| formula | method | remark | hole barrier from the lower sheet into the upper [eV] |
|---|---|---|---|
| bilayer with In2Se3-up on top of MgPSe3 | r²SCAN+rVV10 with HSE06 band edges | this method failed a lab check: barrier for holes | 0.271 |
| MgBr2 on HfSe2 | r²SCAN+rVV10 with HSE06 band edges | this method failed a lab check: barrier for holes | 2.15 |
| bilayer with GaSe on top of SbI3 | r²SCAN+rVV10 with HSE06 band edges | this method failed a lab check: barrier for holes | -0.106 |
| SrFI on arsenene | r²SCAN+rVV10 with HSE06 band edges | this method failed a lab check: barrier for holes | 1.56 |
| bilayer with MgBr2 on top of PtSeS | r²SCAN+rVV10 with HSE06 band edges | this method failed a lab check: barrier for holes | 1.33 |
| bilayer with Mo0.75W0.25Te2 on top of WSTe | r²SCAN+rVV10 with HSE06 band edges | this method failed a lab check: barrier for holes | 0.339 |
| bilayer with Bi2Te3 on top of ZrSe3 | r²SCAN+rVV10 with HSE06 band edges | this method failed a lab check: barrier for holes | -0.158 |
| bilayer with ZnPS3 on top of SnS2 | r²SCAN+rVV10 with HSE06 band edges | this method failed a lab check: barrier for holes | -0.639 |
| CdI2 on MgPSe3 | r²SCAN+rVV10 with HSE06 band edges | this method failed a lab check: barrier for holes | 0.0727 |
| bilayer with CaFI on top of SnS2 | r²SCAN+rVV10 with HSE06 band edges | this method failed a lab check: barrier for holes | -0.352 |
| bilayer with ZrS2 on top of WSe2 | r²SCAN+rVV10 with HSE06 band edges | this method failed a lab check: barrier for holes | 1.68 |
| bilayer with WSe2 on top of WSSe | r²SCAN+rVV10 with HSE06 band edges | this method failed a lab check: barrier for holes | 0.0115 |
| bilayer with LaOBr on top of GeH | r²SCAN+rVV10 with HSE06 band edges | this method failed a lab check: barrier for holes | 2.78 |
| bilayer with HgI2 on top of PtSe2 | r²SCAN+rVV10 with HSE06 band edges | this method failed a lab check: barrier for holes | 0.599 |
| bilayer with WSTe on top of Mo0.5W0.5S2 | r²SCAN+rVV10 with HSE06 band edges | this method failed a lab check: barrier for holes | -1.39 |
| bilayer with MoTeS on top of MoTe2 | r²SCAN+rVV10 with HSE06 band edges | this method failed a lab check: barrier for holes | 1.01 |